Computed values

| Formula | Case | Theory | Remark | Activation barrier relative to the adsorbed state [eV] |
|---|---|---|---|---|
| W(110) + (2×1)-O(3-fold hollow) at θ = 1/2 | reaction MoO2Cl2 → MoOCl2* + O*, 1.13 nm² cell | optB88-vdW//r²SCAN+rVV10 | r2SCAN+rVV10 missed its lab check on barriers; a bond of the adsorbed molecule is much longer than in the gas; a higher saddle may lie on the way; a structure isn't fully relaxed; the path was followed in a higher electronic state | 0.17 |